## reaction of the F⁻ anion with InCl<sub>2</sub>(H<sub>2</sub>O)–NHIn(OH)<sub>2</sub>(H<sub>2</sub>O) (model compound for InN) that cleaves the In–N linkage in water, explicit solvation by 3 further H2O, 1 mol dm⁻³ etchant, mechanism in which the metal first coordinates the new ligand
ωB97M-V/SMD//B3LYP-D4 results
remark: this method missed its lab check; includes the metal's uptake of water; the metal may hold too few waters; forms with a further bridge, which can be much lower, were left out
complexation free energy at 25 °C (reactant complex minus separated reactants): -28.1 kJ/mol
G(TS1) − G(separated reactants) for In–F formation at 25 °C: -1.1 kJ/mol
ΔG of the intermediate vs. separated reactants (bond intact, new ligand other than H2O on the metal, 25 °C): -36.7 kJ/mol
free energy of the second transition state (In–N bond breaking) relative to the isolated reactants at 25 °C: 33.8 kJ/mol
ΔG<sub>PC</sub> relative to isolated reactants (T = 25 °C): -45.3 kJ/mol

## reaction of the F⁻ anion with Sc(OH)F(H<sub>2</sub>O)–NHSc(OH)<sub>2</sub>(H<sub>2</sub>O) (model compound for ScN) that cleaves the Sc–N linkage in water, explicit solvation by 3 further H2O, 1 mol dm⁻³ etchant, mechanism in which the metal first coordinates the new ligand
r²SCAN-D4/SMD//B3LYP-D4 results
remark: this method missed its lab check; includes the metal's uptake of water; the metal may hold too few waters; forms with a further bridge, which can be much lower, were left out
complexation free energy at 25 °C (reactant complex minus separated reactants): -60.8 kJ/mol
G(TS1) − G(separated reactants) for Sc–F formation at 25 °C: -32.0 kJ/mol
ΔG of the intermediate vs. separated reactants (bond intact, new ligand other than H2O on the metal, 25 °C): -87.6 kJ/mol
free energy of the second transition state (Sc–N bond breaking and hydrogen transfer) with respect to the isolated reactants at 25 °C: -42.2 kJ/mol
ΔG<sub>PC</sub> relative to isolated reactants (T = 25 °C): -148.2 kJ/mol

## Si-O bond-breaking step in wet etching of Sn silicate by aqueous HF (cluster model SiF<sub>3</sub>-OSn(OH)<sub>3</sub>), 1 M etchant, 3 more waters treated explicitly, associative channel
LC-ωPBE-D3(BJ)/SMD//B3LYP-D4 results
remark: this method missed its lab check; includes the metal's uptake of water; the metal may hold too few waters; forms with a further bridge, which can be much lower, were left out
complexation free energy at 25 °C (reactant complex minus separated reactants): -40.8 kJ/mol
ΔG at 25 °C from the separated reactants to the first transition state (Si–F bond formation with hydrogen transfer): -20.8 kJ/mol
free energy of intermediate 1 (adduct) at 25 °C with respect to the separated reactants: -43.1 kJ/mol
Gibbs energy ΔG at 25 °C of transition state 2 (2 hydrogen transfers) referenced to infinitely separated reactants: -24.7 kJ/mol
Gibbs free energy change from the separated reactants to the second intermediate, an adduct, at 25 °C: -36.0 kJ/mol
G(TS3, Si-O forming) − G(separated reactants) at 25 °C: -25.4 kJ/mol

## aqueous etching of the Hf-O bond in a Hf(OH)<sub>3</sub>-OTi(OH)<sub>3</sub> cluster modelling doped or mixed HfO<sub>2</sub> by anionic HF<sub>2</sub>⁻, explicit solvation by 3 further H2O, 1 mol dm⁻³ etchant, mechanism in which the metal first coordinates the new ligand
ωB97M-V/C-PCM//B3LYP-D4 results
remark: this method missed its lab check; includes the metal's uptake of water; the metal may hold too few waters; forms with a further bridge, which can be much lower, were left out
complexation free energy at 25 °C (reactant complex minus separated reactants): -84.5 kJ/mol
G(TS1) − G(separated reactants) for Hf–F formation at 25 °C: -51.0 kJ/mol
Gibbs free energy of TS2 (Hf–F bond formation) relative to the separated reactants at 25 °C: -95.5 kJ/mol
G<sub>rel</sub> of the 3rd TS (2 H transfers, T = 25 °C, separated reactants as reference): -119.6 kJ/mol

## Si–O bond of Si(OH)–O at one vertex of a Si<sub>4</sub>O<sub>6</sub> cage (other vertices H), a cluster model of SiO<sub>2</sub>, cleaved by H<sub>3</sub>PO<sub>4</sub> in water, 1 M etchant, 3 more waters treated explicitly, associative channel
r²SCAN-D4/SMD//B3LYP-D4 results
remark: this method missed its lab check
complexation free energy at 25 °C (reactant complex minus separated reactants): 9.0 kJ/mol
G(TS1) − G(separated reactants) for Si–O formation at 25 °C: 34.1 kJ/mol
ΔG<sub>IM</sub> relative to the sum of the isolated reactants (adduct intermediate, T = 25 °C): 23.7 kJ/mol
free energy of the second transition state (Si–O bond breaking and hydrogen transfer) with respect to the isolated reactants at 25 °C: 43.2 kJ/mol
ΔG<sub>PC</sub> relative to isolated reactants (T = 25 °C): -58.8 kJ/mol

## aqueous-phase rupture of the Ge–O linkage in Ge(OH)<sub>3</sub>-OGe(OH)<sub>3</sub>, a cluster mimicking GeO<sub>2</sub>, by HF<sub>2</sub>⁻ in the presence of NH<sub>4</sub>⁺, extra explicit H2O: 3, etchant: 1 mol/L, preassociated, mechanism: associative
LC-ωPBE-D3(BJ)/SMD//B3LYP-D4 results
remark: this method missed its lab check
complexation free energy at 25 °C (reactant complex minus separated reactants): 5.3 kJ/mol

## Si-C bond scission of SiF<sub>3</sub>-C<sub>6</sub>H<sub>5</sub> by water in aqueous solution (cluster model of an as-made or plasma-exposed low-k film), associative route in pure H₂O, 3 explicit waters in addition to the reactants
ωB97M-V/SMD//B3LYP-D4 results
remark: this method missed its lab check
complexation free energy at 25 °C (reactant complex minus separated reactants): 20.2 kJ/mol
G(TS1) − G(separated reactants) for Si–O formation at 25 °C: 27.5 kJ/mol
ΔG<sub>IM</sub> relative to the sum of the isolated reactants (adduct intermediate, T = 25 °C): 17.5 kJ/mol
G(TS2) − ΣG(isolated reactants) for Si–C breaking with 3 H transfers at 25 °C: 121.4 kJ/mol
ΔG<sub>PC</sub> relative to isolated reactants (T = 25 °C): -74.1 kJ/mol

## the aqueous cleavage of the Si-H bond of SiH(GeH3)2-H (a cluster model of SiGe) by OH⁻ with N(CH3)4⁺, 3 further explicit waters, etchant at 1 mol/L, its parts already together, associative path
LC-ωPBE-D3(BJ)/SMD//B3LYP-D4 results
remark: this method missed its lab check
complexation free energy at 25 °C (reactant complex minus separated reactants): 22.6 kJ/mol
G(TS1) − G(separated reactants) for Si–O formation at 25 °C: 50.9 kJ/mol
free energy of intermediate 1 (adduct) at 25 °C with respect to the separated reactants: 32.6 kJ/mol
relative Gibbs energy ΔG of INT2 (bond cleaved, incoming group bound to the central atom, 25 °C, separated reactants as zero): 56.1 kJ/mol
ΔG<sub>PC</sub> relative to isolated reactants (T = 25 °C): -51.8 kJ/mol

## wet-etch step in which H<sub>3</sub>PO<sub>4</sub> in water breaks the Si-O bond of the SiO<sub>2</sub> cluster model SiF<sub>3</sub>-OSiF<sub>3</sub>, 1 M etchant, 3 more waters treated explicitly, associative channel
ωB97M-V/C-PCM//B3LYP-D4 results
remark: this method missed its lab check
complexation free energy at 25 °C (reactant complex minus separated reactants): 15.2 kJ/mol
ΔG at 25 °C from the separated reactants to the first transition state (Si–O bond formation with hydrogen transfer): 18.1 kJ/mol
free energy of intermediate 1 (adduct) at 25 °C with respect to the separated reactants: 11.8 kJ/mol
Gibbs free energy of TS2 (Si–O bond formation) relative to the separated reactants at 25 °C: 26.6 kJ/mol
Gibbs free energy change from the separated reactants to the second intermediate, an adduct, at 25 °C: 0.9 kJ/mol
ΔG(separated reactants → TS3, 25 °C) for Si–O cleavage coupled with 2 H transfers: 36.5 kJ/mol

## Ge–Ge bond cleavage by water in the Ge cluster model Ge(GeH<sub>3</sub>)(OH)<sub>2</sub>-GeH<sub>3</sub> in the aqueous phase, 1 M etchant, no further explicit water, direct path not via an adduct
r²SCAN-D4/SMD//B3LYP-D4 results
remark: this method missed its lab check
complexation free energy at 25 °C (reactant complex minus separated reactants): 8.0 kJ/mol
transition-state Gibbs energy measured from the separated reactants, for formation of the Ge-O bond, breaking of the Ge-Ge bond and transfer of H, 25 °C: 157.4 kJ/mol
ΔG<sub>PC</sub> relative to isolated reactants (T = 25 °C): 2.0 kJ/mol

## aqueous cleavage of the Si-O bond of Si(CH3)2-O in the ring Si(CH3)2O(SiH2O) (a cluster model of a low-k organosilicate) by water, associative route in pure H₂O, 3 explicit waters in addition to the reactants
PBE0-D3(BJ)/SMD//B3LYP-D4 results
remark: this method missed its lab check
complexation free energy at 25 °C (reactant complex minus separated reactants): 21.5 kJ/mol
G(TS1) − G(separated reactants) for Si–O formation at 25 °C: 33.7 kJ/mol
ΔG<sub>IM</sub> relative to the sum of the isolated reactants (adduct intermediate, T = 25 °C): 29.6 kJ/mol
free energy of the second transition state (Si–O bond breaking) relative to the isolated reactants at 25 °C: 53.3 kJ/mol
ΔG<sub>PC</sub> relative to isolated reactants (T = 25 °C): -81.8 kJ/mol

## the aqueous cleavage of the Si-O bond of SiF3-OSi(OH)3 (a cluster model of SiO2) by F⁻, 6 further explicit waters, etchant at 1 mol/L, associative path
ωB97M-V/SMD//B3LYP-D4 results
remark: this method missed its lab check
complexation free energy at 25 °C (reactant complex minus separated reactants): -2.7 kJ/mol
G(TS1) − G(separated reactants) for Si–F formation at 25 °C: -2.4 kJ/mol
free energy of intermediate 1 (adduct) at 25 °C with respect to the separated reactants: -49.6 kJ/mol
Gibbs free energy of TS2 (Si–O bond formation) relative to the separated reactants at 25 °C: -31.0 kJ/mol
Gibbs free energy change from the separated reactants to the second intermediate, an adduct, at 25 °C: -52.5 kJ/mol
Gibbs energy ΔG at 25 °C of the third intermediate (an adduct) referenced to infinitely separated reactants: -27.3 kJ/mol

## the aqueous oxidation of the Si-H bond of Si(SiH3)3-H (a cluster model of silicon) by HO2⁻, 4 further explicit waters, etchant at 1 mol/L, multistep oxidation
ωB97M-V/SMD//B3LYP-D4 results
remark: this method missed its lab check
complexation free energy at 25 °C (reactant complex minus separated reactants): 26.2 kJ/mol
G(TS1) − G(separated reactants) for Si–O formation at 25 °C: 34.8 kJ/mol
ΔG<sub>IM</sub> relative to the sum of the isolated reactants (adduct intermediate, T = 25 °C): 23.6 kJ/mol
ΔG<sub>PC</sub> relative to isolated reactants (T = 25 °C): -402.3 kJ/mol

## reaction of the F⁻ anion with Zr(OH)<sub>3</sub>–OZr(OH)<sub>3</sub> (model compound for ZrO<sub>2</sub>) that cleaves the Zr–O linkage in water, 1 supplementary explicit water, [etchant] 1 mol/L, the new group coordinating to the metal as the first step
r²SCAN-D4/SMD//B3LYP-D4 results
remark: this method missed its lab check; includes the metal's uptake of water; the metal may hold too few waters; with so few waters the separated reactants lie too high, so the etchant seems too reactive; forms with a further bridge, which can be much lower, were left out
complexation free energy at 25 °C (reactant complex minus separated reactants): -39.7 kJ/mol
G(TS1) − G(separated reactants) for Zr–F formation at 25 °C: -27.2 kJ/mol
free-energy difference at 25 °C (first intermediate, with the bond intact and a non-water entering group attached to the metal, minus separated reactants): -93.5 kJ/mol
TS2 free energy referenced to the free reactants (H-transfer step, T = 25 °C): -42.9 kJ/mol
Gibbs free energy change at 25 °C from the separated reactants to the second intermediate, with the bond intact and a new non-water ligand on the metal center: -86.0 kJ/mol
G<sub>rel</sub> of the 3rd TS (Zr-O bond-breaking step, T = 25 °C, zero at isolated reactants): -35.5 kJ/mol

## wet-etch step in which HBr in water breaks the Cd-S bond of the CdS cluster model Cd(OH)(H<sub>2</sub>O)<sub>2</sub>-SH, 3 additional explicit water molecules, 1 M preassociated etchant, incoming ligand binds to the metal first
ωB97M-V/C-PCM//B3LYP-D4 results
remark: this method missed its lab check; includes the metal's uptake of water; the metal may hold too few waters
complexation free energy at 25 °C (reactant complex minus separated reactants): -88.8 kJ/mol
G(TS1) − G(separated reactants) for Cd–Br formation at 25 °C: -86.3 kJ/mol
ΔG of the intermediate vs. separated reactants (bond intact, new ligand other than H2O on the metal, 25 °C): -103.5 kJ/mol
free energy of the second transition state (Cd–S bond breaking) relative to the isolated reactants at 25 °C: -54.4 kJ/mol
ΔG<sub>PC</sub> relative to isolated reactants (T = 25 °C): -67.8 kJ/mol

## the aqueous oxidation of the Si-H bond of SiH-H on an edge of a ten-atom cage cut from silicon and capped with H, as on a (100) face (a cluster model of silicon) by H2O2 with F⁻, 3 further explicit waters, etchant at 1 mol/L, its parts already together, multistep oxidation
r²SCAN-D4/SMD//B3LYP-D4 results
remark: this method missed its lab check
complexation free energy at 25 °C (reactant complex minus separated reactants): 25.3 kJ/mol
first transition-state Gibbs energy referenced to infinitely separated reactants (silicon–oxygen bond formation and 2 hydrogen transfers, 25 °C): 63.2 kJ/mol
ΔG<sub>IM</sub> relative to the sum of the isolated reactants (adduct intermediate, T = 25 °C): 62.9 kJ/mol
Gibbs free energy of TS2 (H–O formation, Si–H and O–O cleavage, H transfer) relative to the separated reactants at 25 °C: 76.7 kJ/mol
ΔG<sub>PC</sub> relative to isolated reactants (T = 25 °C): -400.0 kJ/mol

## Si nitride Si-N scission by H<sub>3</sub>PO<sub>4</sub> (Si(NH<sub>2</sub>)<sub>3</sub>-NH<sub>2</sub> cluster, aqueous phase), 1 M etchant, 6 more waters treated explicitly, associative channel
ωB97M-V/SMD//B3LYP-D4 results
remark: this method missed its lab check
complexation free energy at 25 °C (reactant complex minus separated reactants): -19.3 kJ/mol
ΔG at 25 °C from the separated reactants to the first transition state (Si–O bond formation with hydrogen transfer): 1.4 kJ/mol
ΔG<sub>IM</sub> relative to the sum of the isolated reactants (adduct intermediate, T = 25 °C): -83.2 kJ/mol
free energy of the second transition state (Si–N bond breaking) relative to the isolated reactants at 25 °C: -42.5 kJ/mol
ΔG<sub>PC</sub> relative to isolated reactants (T = 25 °C): -108.9 kJ/mol

## reaction of the F⁻ anion with AlF<sub>2</sub>(H<sub>2</sub>O)–NHAl(OH)<sub>2</sub>(H<sub>2</sub>O) (model compound for AlN) that cleaves the Al–N linkage in water, explicit solvation by 3 further H2O, 1 mol dm⁻³ etchant, mechanism in which the metal first coordinates the new ligand
ωB97M-V/SMD//B3LYP-D4 results
remark: this method missed its lab check; includes the metal's uptake of water; the metal may hold too few waters; forms with a further bridge, which can be much lower, were left out
complexation free energy at 25 °C (reactant complex minus separated reactants): -15.9 kJ/mol
first transition-state Gibbs energy referenced to infinitely separated reactants (aluminum–fluorine bond formation and 2 hydrogen transfers, 25 °C): 16.0 kJ/mol
ΔG of the intermediate vs. separated reactants (bond intact, new ligand other than H2O on the metal, 25 °C): -40.3 kJ/mol
free energy of the second transition state (Al–N bond breaking) relative to the isolated reactants at 25 °C: 9.3 kJ/mol
ΔG<sub>PC</sub> relative to isolated reactants (T = 25 °C): -73.3 kJ/mol

## wet-etch step in which aqueous H<sub>2</sub>O<sub>2</sub> breaks the Sc-O bond of the Sc<sub>2</sub>O<sub>3</sub> cluster model Sc(OH)<sub>2</sub>(H<sub>2</sub>O)-OSc(OH)<sub>2</sub>(H<sub>2</sub>O) while keeping its own O-O bond, explicit solvation by 3 further H2O, 1 mol dm⁻³ etchant, mechanism in which the metal first coordinates the new ligand
ωB97M-V/SMD//B3LYP-D4 results
remark: this method missed its lab check; includes the metal's uptake of water; the metal may hold too few waters; forms with a further bridge, which can be much lower, were left out
complexation free energy at 25 °C (reactant complex minus separated reactants): -71.0 kJ/mol
G(TS1) − G(separated reactants) for Sc–O formation at 25 °C: -56.5 kJ/mol
free-energy difference at 25 °C (first intermediate, with the bond intact and a non-water entering group attached to the metal, minus separated reactants): -78.2 kJ/mol
Gibbs free energy change at 25 °C from the separated reactants to the second intermediate, with the bond intact and a new non-water ligand on the metal center: -88.4 kJ/mol
G<sub>rel</sub> of the 3rd TS (Sc-O bond-breaking step, T = 25 °C, zero at isolated reactants): -44.2 kJ/mol
ΔG<sub>PC</sub> relative to isolated reactants (T = 25 °C): -62.0 kJ/mol

## the aqueous cleavage of the Si-Si bond of Si(OH)3-SiH(SiH3)2 (a cluster model of silicon) by water, 3 further explicit waters, in pure water, associative path
r²SCAN-D4/SMD//B3LYP-D4 results
remark: this method missed its lab check
complexation free energy at 25 °C (reactant complex minus separated reactants): 4.3 kJ/mol
free energy of intermediate 1 (adduct) at 25 °C with respect to the separated reactants: 50.0 kJ/mol
Gibbs free energy of TS2 (Si–Si cleavage and H transfer) relative to the separated reactants at 25 °C: 74.2 kJ/mol
relative Gibbs energy ΔG of INT2 (bond cleaved, incoming group bound to the central atom, 25 °C, separated reactants as zero): 37.1 kJ/mol
ΔG<sub>PC</sub> relative to isolated reactants (T = 25 °C): -79.0 kJ/mol

## the aqueous cleavage of the Zr-N bond of ZrF3-NH2 (a cluster model of the oxidised surface of a nitride of Zr) by HF2⁻, 3 further explicit waters, etchant at 1 mol/L, a path on which the metal first binds the new group
ωB97M-V/SMD//B3LYP-D4 results
remark: this method missed its lab check; includes the metal's uptake of water; the metal may hold too few waters
complexation free energy at 25 °C (reactant complex minus separated reactants): -141.1 kJ/mol
ΔG at 25 °C from the separated reactants to the first transition state (Zr–F bond formation with hydrogen transfer): -118.5 kJ/mol
free-energy difference at 25 °C (first intermediate, with the bond intact and a non-water entering group attached to the metal, minus separated reactants): -173.7 kJ/mol
Gibbs free energy of TS2 (Zr–F bond formation) relative to the separated reactants at 25 °C: -151.6 kJ/mol
Gibbs free energy change at 25 °C from the separated reactants to the second intermediate, with the bond intact and a new non-water ligand on the metal center: -210.7 kJ/mol
G<sub>rel</sub> of the 3rd TS (Zr-N bond-breaking step, T = 25 °C, zero at isolated reactants): -167.9 kJ/mol

## the aqueous cleavage of the Si-N bond of Si(OH)3-NHSiF3 (a cluster model of silicon nitride) by OH⁻, 3 further explicit waters, etchant at 1 mol/L, associative path
ωB97M-V/SMD//B3LYP-D4 results
remark: this method missed its lab check
complexation free energy at 25 °C (reactant complex minus separated reactants): -22.5 kJ/mol
ΔG at 25 °C from the separated reactants to the first transition state (Si–O bond formation with hydrogen transfer): 36.2 kJ/mol
ΔG<sub>IM</sub> relative to the sum of the isolated reactants (adduct intermediate, T = 25 °C): 0.8 kJ/mol

## Si–N bond-breaking reaction of SiH(OH)<sub>2</sub>-NHSiH<sub>3</sub> (a cluster representing silicon nitride) with F⁻ and NH<sub>4</sub>⁺ in water, extra explicit H2O: 3, etchant: 1 mol/L, preassociated, mechanism: associative
ωB97M-V/SMD//B3LYP-D4 results
remark: this method missed its lab check
complexation free energy at 25 °C (reactant complex minus separated reactants): 17.2 kJ/mol
G(TS1) − G(separated reactants) for Si–F formation at 25 °C: 33.7 kJ/mol
free energy of intermediate 1 (adduct) at 25 °C with respect to the separated reactants: 26.5 kJ/mol
TS2 free energy referenced to the free reactants (H-transfer step, T = 25 °C): 57.8 kJ/mol
Gibbs free energy change from the separated reactants to the second intermediate, an adduct, at 25 °C: 12.6 kJ/mol
relative Gibbs energy of TS3 (Si-N scission and H transfer, 25 °C, separated reactants = 0): 17.6 kJ/mol

## breaking of the silicon-silicon bond in Si(SiH<sub>3</sub>)F<sub>2</sub>-SiH<sub>3</sub> (a molecular model of silicon) by the OH⁻ ion in water, no further explicit waters, etchant at 1 mol/L, associative path
PBE0-D3(BJ)/SMD//B3LYP-D4 results
remark: this method missed its lab check; with so few waters the separated reactants lie too high, so the etchant seems too reactive
complexation free energy at 25 °C (reactant complex minus separated reactants): 18.6 kJ/mol
free energy of intermediate 1 (adduct) at 25 °C with respect to the separated reactants: -106.7 kJ/mol
relative Gibbs energy of TS2 (Si-Si cleavage, 25 °C, separated reactants = 0): -72.0 kJ/mol
relative Gibbs energy ΔG of INT2 (bond cleaved, incoming group bound to the central atom, 25 °C, separated reactants as zero): -86.3 kJ/mol
ΔG<sub>PC</sub> relative to isolated reactants (T = 25 °C): -168.4 kJ/mol

## Si-O bond breaking by F⁻ in the water-solvated Si(CH<sub>3</sub>)F<sub>2</sub>-OSiH<sub>3</sub> cluster model of a low-dielectric-constant organosilicate, 1 M etchant, 3 more waters treated explicitly, associative channel
r²SCAN-D4/SMD//B3LYP-D4 results
remark: this method missed its lab check
complexation free energy at 25 °C (reactant complex minus separated reactants): 24.5 kJ/mol
G(TS1) − G(separated reactants) for Si–F formation at 25 °C: 28.6 kJ/mol
ΔG<sub>IM</sub> relative to the sum of the isolated reactants (adduct intermediate, T = 25 °C): 11.5 kJ/mol
ΔG<sub>PC</sub> relative to isolated reactants (T = 25 °C): 22.4 kJ/mol

## reaction of H<sub>3</sub>O⁺(aq) with the GaN model cluster Ga(OH)F(H<sub>2</sub>O)-NHGa(OH)<sub>2</sub>(H<sub>2</sub>O) that hydrolyzes the Ga–N bond, hydrolysis reaction, 3 additional explicit waters, etchant concentration 1 mol/L
LC-ωPBE-D3(BJ)/SMD//B3LYP-D4 results
remark: this method missed its lab check; includes the metal's uptake of water; the metal may hold too few waters; forms with a further bridge, which can be much lower, were left out
complexation free energy at 25 °C (reactant complex minus separated reactants): -12.3 kJ/mol
Gibbs free energy of the TS relative to separated reactants, Ga-N cleavage with H transfer, at 25 °C: 55.6 kJ/mol
ΔG<sub>PC</sub> relative to isolated reactants (T = 25 °C): -25.0 kJ/mol

## aqueous-phase rupture of the Si–Ge linkage in SiH<sub>3</sub>-GeH<sub>3</sub>, a cluster mimicking SiGe, by OH⁻ in the presence of N(CH<sub>3</sub>)<sub>4</sub>⁺, extra explicit H2O: 3, etchant: 1 mol/L, preassociated, mechanism: associative
ωB97M-V/SMD//B3LYP-D4 results
remark: this method missed its lab check
complexation free energy at 25 °C (reactant complex minus separated reactants): 24.9 kJ/mol
G(TS1) − G(separated reactants) for Si–O formation at 25 °C: 45.9 kJ/mol
free energy of intermediate 1 (adduct) at 25 °C with respect to the separated reactants: 12.0 kJ/mol
relative Gibbs energy ΔG of INT2 (bond cleaved, incoming group bound to the central atom, 25 °C, separated reactants as zero): -1.8 kJ/mol
ΔG(TS3, H transfer) vs. separated reactants at 25 °C: 9.8 kJ/mol
ΔG<sub>PC</sub> relative to isolated reactants (T = 25 °C): -67.1 kJ/mol

## Si(GeH<sub>3</sub>)<sub>2</sub>(OH)–GeH<sub>3</sub> + H2O (aqueous Si–Ge cleavage assisted by NH<sub>3</sub>, SiGe cluster model), 3 extra explicit H2O, [etchant] = 1 M, direct route, no adduct
ωB97M-V/SMD//B3LYP-D4 results
remark: this method missed its lab check
complexation free energy at 25 °C (reactant complex minus separated reactants): 19.4 kJ/mol
free energy of TS1 with respect to the isolated reactants at 25 °C (Si–O bond forming, Si–Ge bond breaking, hydrogen transfer): 56.4 kJ/mol
relative Gibbs energy ΔG of the intermediate (bond cleaved, incoming group bound to the central atom, 25 °C, separated reactants as zero): 18.1 kJ/mol
TS2 free energy referenced to the free reactants (H-transfer step, T = 25 °C): 32.2 kJ/mol
ΔG<sub>PC</sub> relative to isolated reactants (T = 25 °C): -60.0 kJ/mol

## aqueous cleavage of the Si-O bond of Si(C(CH3)3)(OH)2-OSiH3 (a cluster model of a low-k film or a silane's monolayer) by acid hydrolysis with H3O⁺, 1 M etchant, 3 more waters treated explicitly, associative channel
ωB97M-V/SMD//B3LYP-D4 results
remark: this method missed its lab check; probably too high, as the hydronium must stay beside the bond
complexation free energy at 25 °C (reactant complex minus separated reactants): 30.1 kJ/mol
first transition-state Gibbs energy referenced to infinitely separated reactants (silicon–oxygen bond formation and 2 hydrogen transfers, 25 °C): 102.9 kJ/mol
ΔG<sub>IM</sub> relative to the sum of the isolated reactants (adduct intermediate, T = 25 °C): 96.7 kJ/mol
ΔG<sub>PC</sub> relative to isolated reactants (T = 25 °C): 49.9 kJ/mol

## the aqueous cleavage of the Si-Si bond of Si(OH)3-Si(SiH3)3 (a cluster model of silicon) by HF2⁻, 3 further explicit waters, etchant at 1 mol/L, associative path
ωB97M-V/SMD//B3LYP-D4 results
remark: this method missed its lab check
complexation free energy at 25 °C (reactant complex minus separated reactants): 9.3 kJ/mol
G(TS1) − G(separated reactants) for Si–F formation at 25 °C: 41.8 kJ/mol
free energy of intermediate 1 (adduct) at 25 °C with respect to the separated reactants: 22.0 kJ/mol
relative Gibbs energy of TS2 (Si-Si cleavage, 25 °C, separated reactants = 0): 33.3 kJ/mol
relative Gibbs energy ΔG of INT2 (bond cleaved, incoming group bound to the central atom, 25 °C, separated reactants as zero): -2.3 kJ/mol
G<sub>rel</sub> of the 3rd TS (3 H transfers, T = 25 °C, separated reactants as reference): 13.3 kJ/mol

## oxidation of the Ge-Ge bond in the GeH(GeH<sub>3</sub>)(OH)-GeH<sub>3</sub> cluster (a model for germanium) by H<sub>2</sub>O<sub>2</sub> in the presence of F⁻ in aqueous medium, +3 explicit H2O, [preassociated etchant] = 1 M, one-step oxidation
PBE0-D3(BJ)/SMD//B3LYP-D4 results
remark: this method missed its lab check
complexation free energy at 25 °C (reactant complex minus separated reactants): 14.8 kJ/mol
Gibbs energy of the transition state relative to the separated reactants (2 Ge-O bonds form, Ge-Ge breaks, O-O breaks and 3 H transfers, 25 °C): 131.3 kJ/mol
ΔG<sub>PC</sub> relative to isolated reactants (T = 25 °C): -336.5 kJ/mol

## neutral hydrolysis of the Si–C bond of the SiC or SiCO model cluster Si(OH)<sub>3</sub>-CH<sub>2</sub>SiH<sub>3</sub> in water, associative route in pure H₂O, 6 explicit waters in addition to the reactants
ωB97M-V/SMD//B3LYP-D4 results
remark: this method missed its lab check
complexation free energy at 25 °C (reactant complex minus separated reactants): 9.0 kJ/mol
ΔG<sub>IM</sub> relative to the sum of the isolated reactants (adduct intermediate, T = 25 °C): 63.9 kJ/mol
G(TS2) − ΣG(isolated reactants) for Si–C breaking with 2 H transfers at 25 °C: 176.7 kJ/mol
ΔG<sub>PC</sub> relative to isolated reactants (T = 25 °C): -72.5 kJ/mol